Computed values

According to r2SCAN, CsK4I5 (Pmma) has a ρ of 2.73 g/cm³, a decomposition energy ΔEd (compound minus competing phases) of 65 meV/atom and a cohesive energy Ec of 2.70 eV/atom. At the r2SCAN level, MgHgSiS4 (I-4) shows a ρ of 3.96 g/cm³. In experiments on V3B4 (Immm), the density is 5.43 g/cm³ (orthorhombic, theoretical (X-ray) density). At the r2SCAN level, V3B4 (Immm) shows a ρ of 5.51 g/cm³, a cohesive energy Ec of 6.42 eV/atom and an electronic density of states at the Fermi level N(EF) of 0.38 per eV per atom. According to r2SCAN, AuUO4 (P21/c) has a ρ of 9.58 g/cm³ and a cohesive energy Ec of 5.45 eV/atom. According to PBE+U, Li2MnF4 (C2/m) has a ρ of 3.01 g/cm³. At the r2SCAN level, Na7Gd3O6(O2)2 (P-3m1) shows a ρ of 4.92 g/cm³ and a cohesive energy Ec of 4.62 eV/atom. At the r2SCAN+U level, Ni8O9 (Immm) shows a ρ of 6.32 g/cm³, a decomposition energy ΔEd (compound minus competing phases) of 79 meV/atom and an electronic density of states at the Fermi level N(EF) of 0.26 per eV per atom. According to r2SCAN, B5SeS4 (R-3m) has a ρ of 2.89 g/cm³, a decomposition energy ΔEd (compound minus competing phases) of 29 meV/atom and a cohesive energy Ec of 4.93 eV/atom. According to r2SCAN, Cu2Cr2O7Cl2 (C2/m) has a ρ of 2.88 g/cm³, a decomposition energy ΔEd (compound minus competing phases) of 35 meV/atom and a cohesive energy Ec of 4.18 eV/atom. At the r2SCAN level, V2O(PO4) (P-1) shows a ρ of 4.36 g/cm³, a decomposition energy ΔEd (compound minus competing phases) of 87 meV/atom, a cohesive energy Ec of 5.82 eV/atom and an electronic density of states at the Fermi level N(EF) of 0.28 per eV per atom. In experiments on Pr2O2Se (hexagonal, P-3m1), the density is 6.65 g/cm³. At the PBE level, Pr2O2Se (P-3m1) (no spin) shows a ρ of 6.41 g/cm³. At the PBE level, Na2CrCl4 (P21/c) shows a ρ of 2.42 g/cm³, a decomposition energy ΔEd (compound minus competing phases) of 42 meV/atom and a cohesive energy Ec of 3.18 eV/atom. At the r2SCAN level, TlAuCl2 (Pa-3) shows a ρ of 6.35 g/cm³ and a cohesive energy Ec of 2.79 eV/atom. According to rev-vdW-DF2, La2CI2 (R-3m) has a ρ of 5.80 g/cm³. At the r2SCAN level, MgZr4Nb5 (P4/mmm) shows a ρ of 6.90 g/cm³, a cohesive energy Ec of 5.62 eV/atom and an electronic density of states at the Fermi level N(EF) of 1.33 per eV per atom. At the r2SCAN+rVV10 level, half-Heusler LuPdSb shows a ρ of 9.95 g/cm³, a decomposition energy ΔEd (compound minus competing phases) of -157 meV/atom and a cohesive energy Ec of 5.11 eV/atom. When Cs2NaYBr6 (Fm-3m) is measured, the density is 3.9 g/cm³ (Ce-doped). At the r2SCAN level, double perovskite Cs2NaYBr6 shows a ρ of 3.90 g/cm³, a decomposition energy ΔEd (compound minus competing phases) of -15 meV/atom and a cohesive energy Ec of 3.56 eV/atom. According to PBE, ScMgPt2 (Fm-3m) has a ρ of 11.19 g/cm³, a decomposition energy ΔEd (compound minus competing phases) of -21 meV/atom, a cohesive energy Ec of 5.23 eV/atom and an electronic density of states at the Fermi level N(EF) of 0.54 per eV per atom. At the r2SCAN+rVV10 level, FeTaO4 (I41md) shows a ρ of 7.57 g/cm³, a decomposition energy ΔEd (compound minus competing phases) of 17 meV/atom and a cohesive energy Ec of 6.64 eV/atom. According to r2SCAN, TaRhSn (P-62c) has a ρ of 12.73 g/cm³, a decomposition energy ΔEd (compound minus competing phases) of 251 meV/atom, a cohesive energy Ec of 5.82 eV/atom and an electronic density of states at the Fermi level N(EF) of 0.56 per eV per atom. At the PBE level, KMgP (P4/nmm) shows a ρ of 2.06 g/cm³, a decomposition energy ΔEd (compound minus competing phases) of -150 meV/atom and a cohesive energy Ec of 2.62 eV/atom. According to r2SCAN, Sr4Pt5Sn3 (Amm2) has a ρ of 10.43 g/cm³, a decomposition energy ΔEd (compound minus competing phases) of 121 meV/atom, a cohesive energy Ec of 4.60 eV/atom and an electronic density of states at the Fermi level N(EF) of 0.42 per eV per atom. According to r2SCAN+U, Ca2CuCoO4 (P4/mmm) has a ρ of 4.67 g/cm³, a decomposition energy ΔEd (compound minus competing phases) of 62 meV/atom and an electronic density of states at the Fermi level N(EF) of 0.05 per eV per atom. According to r2SCAN, NaCuSe (P63/mmc) has a ρ of 4.63 g/cm³ and a decomposition energy ΔEd (compound minus competing phases) of 23 meV/atom. At the r2SCAN level, Tl4Cu3F12 (R-3) shows a ρ of 7.00 g/cm³, a decomposition energy ΔEd (compound minus competing phases) of 41 meV/atom and a cohesive energy Ec of 3.50 eV/atom. According to r2SCAN, CsZnAlSe3 (C2221) has a ρ of 4.12 g/cm³ and a cohesive energy Ec of 3.36 eV/atom. According to r2SCAN+rVV10, Rb9Cr2P4H5 (C2/m) has a ρ of 3.00 g/cm³, a decomposition energy ΔEd (compound minus competing phases) of 31 meV/atom and a cohesive energy Ec of 2.41 eV/atom. According to r2SCAN+rVV10, Pt2SeBr2 (Immm) has a ρ of 8.22 g/cm³, a decomposition energy ΔEd (compound minus competing phases) of 30 meV/atom and a cohesive energy Ec of 3.89 eV/atom. According to r2SCAN, WGaB (Cmcm) has a ρ of 12.62 g/cm³, a decomposition energy ΔEd (compound minus competing phases) of 113 meV/atom, a cohesive energy Ec of 5.81 eV/atom and an electronic density of states at the Fermi level N(EF) of 0.19 per eV per atom. At the r2SCAN+rVV10 level, Cs2NiSe6 (C2/m) shows a ρ of 4.63 g/cm³, a decomposition energy ΔEd (compound minus competing phases) of 149 meV/atom and a cohesive energy Ec of 3.06 eV/atom. At the PBE level, Bi2O(SO4)2 (C2) (treated as non-magnetic) shows a ρ of 4.92 g/cm³ and a cohesive energy Ec of 4.35 eV/atom. At the r2SCAN level, Ba2PdO3 (Immm) shows a ρ of 6.78 g/cm³, a decomposition energy ΔEd (compound minus competing phases) of -72 meV/atom and a cohesive energy Ec of 4.98 eV/atom.